Simulation summary

Calculations on Bi3 Co1 Nb12 O36 [P1, No. 1] with r²SCAN yield a formation energy of -2.56 eV per atom.
Calculations on Ge1 Te3 [Pmm2, No. 25] with r2SCAN+rVV10 yield a formation energy of 0.06 eV per atom.
With r2SCANh, we obtain for Al15 In1 Se8 Si8 [C2, No. 5] a formation energy of -0.38 eV per atom.
Calculations on Gd1 O9 Ta3 [P2₁/m, No. 11] with r²SCAN yield a formation energy of -3.29 eV per atom.